Calculated properties

compound & functional & valence band step from AgInTe$_2$ to HfO$_2$ [eV] & conduction band step from AgInTe$_2$ to HfO$_2$ [eV] \\
\hline
monoclinic HfO$_2$(11$\bar{1}$)/chalcopyrite AgInTe$_2$(001) interface & r2SCAN+rVV10 with HSE06 band edges & -3.39 & 1.48 \\